Within DFT-LDA, tetragonal Rb₂LiIrCl₆ [I4/m, tetragonal] is found to have a ΔH_f of -1.79 eV per atom.

Within PET-MAD-S 1.6 (machine-learned potential), monoclinic Sn₂Cd₂STe₂Se [Pm, monoclinic] (remark: doubtful: it includes the strain energy of another functional's geometry) is found to have a ΔH_f of -0.41 eV per atom.